Calculated properties

formula; symmetry; functional; result
CuFeMn2N; P4/mmm; DFT-r2SCAN; "Vzz(Cu) 0.07 ×10²¹ V/m²; copper electric field gradient (EFG) asymmetry parameter 0.00; abs(CQ) for Cu 0.358 MHz; highest nuclear quadrupole resonance frequency of copper 0.179 MHz; Vzz(N) -0.67 ×10²¹ V/m²; nitrogen electric field gradient (EFG) asymmetry parameter 0.00"
SnTiCu2; P4/mmm; DFT-r2SCAN; "Vzz(Cu) 1.62 ×10²¹ V/m²; copper electric field gradient (EFG) asymmetry parameter 0.60; abs(CQ) for Cu 8.60 MHz; highest nuclear quadrupole resonance frequency of copper 4.55 MHz; Vzz(Ti) -1.25 ×10²¹ V/m²; titanium electric field gradient (EFG) asymmetry parameter 0.00"
Al3Fe2La; Cmcm; DFT-r2SCAN; "Vzz(La) -12.3 ×10²¹ V/m²; lanthanum electric field gradient (EFG) asymmetry parameter 0.48; abs(CQ) for La 61.3 MHz; highest nuclear quadrupole resonance frequency of lanthanum 12.8 MHz; Vzz(Fe) -5.67 ×10²¹ V/m²; iron electric field gradient (EFG) asymmetry parameter 0.50"
Pd3Ag2As2; C2/m; DFT-r2SCAN; "Vzz(Ag) 2.61 ×10²¹ V/m²; silver electric field gradient (EFG) asymmetry parameter 0.59; Vzz(As) 6.35 ×10²¹ V/m²; arsenic electric field gradient (EFG) asymmetry parameter 0.56; abs(CQ) for As 47.8 MHz; highest nuclear quadrupole resonance frequency of arsenic 25.1 MHz"
Ba2Sr2Ag3; C2/m; DFT-r2SCAN; "Vzz(Ba) 5.61 ×10²¹ V/m²; barium electric field gradient (EFG) asymmetry parameter 0.61; abs(CQ) for Ba 32.0 MHz; highest nuclear quadrupole resonance frequency of barium 17.0 MHz; Vzz(Sr) -5.67 ×10²¹ V/m²; strontium electric field gradient (EFG) asymmetry parameter 0.92"
Cm(NO3)(SO4)·3H2O; P21/m; r2SCAN+rVV10; "Vzz(N) -0.61 ×10²¹ V/m²; nitrogen electric field gradient (EFG) asymmetry parameter 0.29; abs(CQ) for N 0.301 MHz; highest nuclear quadrupole resonance frequency of nitrogen 0.248 MHz; Vzz(S) 0.62 ×10²¹ V/m²; sulfur electric field gradient (EFG) asymmetry parameter 0.35"
AgFr2SbCl6; Fm-3m; r2SCAN+rVV10; "Vzz(Fr) 0.00 ×10²¹ V/m²; Vzz(Ag) 0.00 ×10²¹ V/m²; Vzz(Sb) 0.00 ×10²¹ V/m²; Vzz(Cl) 13.4 ×10²¹ V/m²; chlorine electric field gradient (EFG) asymmetry parameter 0.00; abs(CQ) for Cl 26.4 MHz"
AlNi6Mg5; Immm; DFT-r2SCAN; "Vzz(Al) -0.20 ×10²¹ V/m²; aluminum electric field gradient (EFG) asymmetry parameter 0.25; abs(CQ) for Al 0.714 MHz; highest nuclear quadrupole resonance frequency of aluminum 0.211 MHz"
TaCs7O6; Ibam; r2SCAN+rVV10; "Vzz(Ta) -8.86 ×10²¹ V/m²; tantalum electric field gradient (EFG) asymmetry parameter 0.98; abs(CQ) for Ta 679 MHz; highest nuclear quadrupole resonance frequency of tantalum 130 MHz"
La2Ni2Ga3; C2/m; DFT-r2SCAN; "Vzz(La) 19.6 ×10²¹ V/m²; lanthanum electric field gradient (EFG) asymmetry parameter 0.95; abs(CQ) for La 97.8 MHz; highest nuclear quadrupole resonance frequency of lanthanum 18.9 MHz; Vzz(Ni) 2.66 ×10²¹ V/m²; nickel electric field gradient (EFG) asymmetry parameter 0.19"
CsMn2InCl6; C2/c; r2SCAN+U+rVV10; "Vzz(Cs) 6.02 ×10²¹ V/m²; cesium electric field gradient (EFG) asymmetry parameter 0.65; abs(CQ) for Cs 0.499 MHz; highest nuclear quadrupole resonance frequency of cesium 0.102 MHz; Vzz(Mn) 3.64 ×10²¹ V/m²; manganese electric field gradient (EFG) asymmetry parameter 0.37"
Co2ZrSc2; C2/c; DFT-r2SCAN; "Vzz(Sc) 2.27 ×10²¹ V/m²; scandium electric field gradient (EFG) asymmetry parameter 0.85; abs(CQ) for Sc 12.0 MHz; highest nuclear quadrupole resonance frequency of scandium 2.38 MHz; Vzz(Zr) -7.71 ×10²¹ V/m²; zirconium electric field gradient (EFG) asymmetry parameter 0.72"
MoNaKF6; P-31c; r2SCAN+U; "Vzz(K) -0.60 ×10²¹ V/m²; potassium electric field gradient (EFG) asymmetry parameter 0.00; abs(CQ) for K 0.873 MHz; highest nuclear quadrupole resonance frequency of potassium 0.436 MHz; Vzz(Na) 0.44 ×10²¹ V/m²; sodium electric field gradient (EFG) asymmetry parameter 0.00"
Ba2Zn3In4Al; P-4m2; DFT-r2SCAN; "Vzz(Ba) 3.82 ×10²¹ V/m²; barium electric field gradient (EFG) asymmetry parameter 0.40; abs(CQ) for Ba 21.8 MHz; highest nuclear quadrupole resonance frequency of barium 11.2 MHz; Vzz(Al) -1.70 ×10²¹ V/m²; aluminum electric field gradient (EFG) asymmetry parameter 0.00"
PtPdLaSi2; P4/nmm; DFT-r2SCAN; "Vzz(La) 4.76 ×10²¹ V/m²; lanthanum electric field gradient (EFG) asymmetry parameter 0.00; abs(CQ) for La 23.7 MHz; highest nuclear quadrupole resonance frequency of lanthanum 5.08 MHz; Vzz(Pd) 1.56 ×10²¹ V/m²; palladium electric field gradient (EFG) asymmetry parameter 0.00"
TlHBr; Immm; r2SCAN+rVV10; "Vzz(Br) 1.08 ×10²¹ V/m²; bromine electric field gradient (EFG) asymmetry parameter 0.65; abs(CQ) for Br 8.06 MHz; highest nuclear quadrupole resonance frequency of bromine 4.30 MHz"
AgAlSe2O8; P-3; DFT-r2SCAN; "Vzz(Se) -8.22 ×10²¹ V/m²; selenium electric field gradient (EFG) asymmetry parameter 0.00"
AgRhLa2; R3m; DFT-r2SCAN; "Vzz(Rh) -4.68 ×10²¹ V/m²; rhodium electric field gradient (EFG) asymmetry parameter 0.00; Vzz(Ag) -1.21 ×10²¹ V/m²; silver electric field gradient (EFG) asymmetry parameter 0.00"
Ni4BP; P4/mmm; DFT-r2SCAN; "Vzz(Ni) -1.93 ×10²¹ V/m²; nickel electric field gradient (EFG) asymmetry parameter 0.86; abs(CQ) for Ni 7.55 MHz; highest nuclear quadrupole resonance frequency of nickel 4.22 MHz; Vzz(B) -0.19 ×10²¹ V/m²; boron electric field gradient (EFG) asymmetry parameter 0.00"
Sc2CSb; R-3m; DFT-r2SCAN; "Vzz(Sc) 1.05 ×10²¹ V/m²; scandium electric field gradient (EFG) asymmetry parameter 0.00; abs(CQ) for Sc 5.60 MHz; highest nuclear quadrupole resonance frequency of scandium 1.20 MHz; Vzz(C) 0.37 ×10²¹ V/m²; carbon electric field gradient (EFG) asymmetry parameter 0.00"
NaTlCeCl6; P-31c; r2SCAN+rVV10; "Vzz(Ce) 0.44 ×10²¹ V/m²; cerium electric field gradient (EFG) asymmetry parameter 0.00; Vzz(Cl) 4.02 ×10²¹ V/m²; chlorine electric field gradient (EFG) asymmetry parameter 0.58; abs(CQ) for Cl 7.94 MHz; highest nuclear quadrupole resonance frequency of chlorine 4.19 MHz"
CsTlTcCl6; P-31c; r2SCAN+rVV10; "Vzz(Cs) 4.62 ×10²¹ V/m²; cesium electric field gradient (EFG) asymmetry parameter 0.01; abs(CQ) for Cs 0.383 MHz; highest nuclear quadrupole resonance frequency of cesium 0.082 MHz; Vzz(Tl) 8.42 ×10²¹ V/m²; thallium electric field gradient (EFG) asymmetry parameter 0.05"
Y2CoS2O14Te2; P-1; r2SCAN+U; "Vzz(Y) -2.60 ×10²¹ V/m²; yttrium electric field gradient (EFG) asymmetry parameter 0.85; Vzz(Co) 10.4 ×10²¹ V/m²; cobalt electric field gradient (EFG) asymmetry parameter 0.39; abs(CQ) for Co 106 MHz; highest nuclear quadrupole resonance frequency of cobalt 22.4 MHz"
Cu2Pd3La2; Cmcm; DFT-r2SCAN; "Vzz(Cu) 1.22 ×10²¹ V/m²; copper electric field gradient (EFG) asymmetry parameter 0.48; abs(CQ) for Cu 6.50 MHz; highest nuclear quadrupole resonance frequency of copper 3.37 MHz"
Ba2NiTaO6; Fm-3m; r2SCAN+U; "Vzz(Ba) 0.00 ×10²¹ V/m²; Vzz(Ni) -0.01 ×10²¹ V/m²; Vzz(Ta) -0.02 ×10²¹ V/m²; Vzz(O) 7.63 ×10²¹ V/m²; oxygen electric field gradient (EFG) asymmetry parameter 0.00; abs(CQ) for O 4.72 MHz"
BeVH; Cmcm; DFT-r2SCAN; "Vzz(V) 2.70 ×10²¹ V/m²; vanadium electric field gradient (EFG) asymmetry parameter 0.05; abs(CQ) for V 3.40 MHz; highest nuclear quadrupole resonance frequency of vanadium 0.728 MHz; Vzz(Be) -0.10 ×10²¹ V/m²; beryllium electric field gradient (EFG) asymmetry parameter 0.82"
Y6SnP2S3; C2/m; DFT-r2SCAN; "Vzz(Sn) 6.85 ×10²¹ V/m²; tin electric field gradient (EFG) asymmetry parameter 0.25; Vzz(P) 0.83 ×10²¹ V/m²; phosphorus electric field gradient (EFG) asymmetry parameter 0.24"
Al2Zn4Y3; C2/m; DFT-r2SCAN; "Vzz(Al) 2.38 ×10²¹ V/m²; aluminum electric field gradient (EFG) asymmetry parameter 0.14; abs(CQ) for Al 8.43 MHz; highest nuclear quadrupole resonance frequency of aluminum 2.52 MHz"
AgGdSrTe3; Cmcm; r2SCAN+rVV10; "Vzz(Ag) 2.07 ×10²¹ V/m²; silver electric field gradient (EFG) asymmetry parameter 0.41; Vzz(Sr) -2.33 ×10²¹ V/m²; strontium electric field gradient (EFG) asymmetry parameter 0.19; abs(CQ) for Sr 17.2 MHz; highest nuclear quadrupole resonance frequency of strontium 2.86 MHz"
GaCaF6; Fm-3m; DFT-r2SCAN; "Vzz(Ca) 0.00 ×10²¹ V/m²; Vzz(Ga) 0.00 ×10²¹ V/m²; Vzz(F) 5.44 ×10²¹ V/m²; fluorine electric field gradient (EFG) asymmetry parameter 0.00"
SrCaGeS4; P21/m; DFT-r2SCAN; "Vzz(Sr) -3.13 ×10²¹ V/m²; strontium electric field gradient (EFG) asymmetry parameter 0.04; abs(CQ) for Sr 23.1 MHz; highest nuclear quadrupole resonance frequency of strontium 3.84 MHz; Vzz(Ca) 1.97 ×10²¹ V/m²; calcium electric field gradient (EFG) asymmetry parameter 0.83"
Al8Cr4Nd; I4/mmm; DFT-r2SCAN; "Vzz(Cr) -3.04 ×10²¹ V/m²; chromium electric field gradient (EFG) asymmetry parameter 0.45; abs(CQ) for Cr 11.0 MHz; highest nuclear quadrupole resonance frequency of chromium 5.70 MHz"